{"formula": "TlHClBr", "sg": "Cm", "case": "(0 1 0) surface plane, 12.5 Å thick layer", "xc": "HSE06", "ionization potential [eV]": 6.56}
{"formula": "Mo4AgCuAl10", "sg": "Pmmm", "case": "neutral O interstitial, 32-atom cell", "xc": "r²SCAN", "largest shift of a host atom [Å]": 0.340}